| compound | symmetry | theory | remark | result | experiment |
|---|---|---|---|---|---|
| KGeTe3 | P-1 | DFT-LDA | doubtful | reciprocal of the direction-averaged inverse hole effective mass 0.491 m0 | - |
| zinc telluride | R-3m, #166 | mTASK | - | reciprocal of the direction-averaged inverse hole effective mass 0.412 m0 | ZnTe (phase not stated): hole mass = 0.6 m_e (weighted average) |
| barium bismuth oxyborate | C2/m, #12 | r2SCAN+D3(BJ)-ATM | doubtful | reciprocal of the direction-averaged inverse hole effective mass 2.870 m0 | - |
| Hf$_{2}$Ti$_{4}$SiGeO$_{16}$ | Immm, #71 | DFT (PBEsol) | - | reciprocal of the direction-averaged inverse hole effective mass 2.074 m0; median optical transition energy 6.343 eV; excess enthalpy over a mechanical mixture of Cmmm HfTi$_{2}$GeO$_{8}$ and Cmmm HfTi$_{2}$SiO$_{8}$ 1.980 meV/atom | - |
| HfGeO4 | P-421m | DFT-LDA | - | reciprocal of the direction-averaged inverse hole effective mass 1.939 m0 | - |
| CdZn$_{2}$Te$_{3}$ | Imm2, #44 | vdW-DF2 | - | reciprocal of the direction-averaged inverse hole effective mass 0.144 m0 | - |
| Ba$_{8}$N$_{4}$BrClI$_{2}$ | P2/m, #10 | HSE06 hybrid DFT | doubtful | reciprocal of the direction-averaged inverse hole effective mass 1.619 m0 | - |
| PbGe$_{2}$Si$_{5}$ | Fmm2, #42 | mBJ | - | reciprocal of the direction-averaged inverse hole effective mass 0.187 m0; median optical transition energy 3.802 eV | - |
| As2OSe2 | C2/m | SOGGA | doubtful | reciprocal of the direction-averaged inverse hole effective mass 0.613 m0 | - |
| TlIn2WO3F3 | R3 | r2SCAN meta-GGA | - | reciprocal of the direction-averaged inverse hole effective mass 1.273 m0; median optical transition energy 5.371 eV | - |
| RbKAg$_{2}$Te$_{2}$ | P-3m1, #164 | r2SCAN+D4 | - | reciprocal of the direction-averaged inverse hole effective mass 0.180 m0 | - |
| BaSr3Rh2H10 | Pmm2 | r2SCAN meta-GGA | - | reciprocal of the direction-averaged inverse hole effective mass 1.224 m0; excess enthalpy over a mechanical mixture of I4mm Sr$_{2}$RhH$_{5}$ and I4mm Ba$_{2}$RhH$_{5}$ 8.025 meV/atom | - |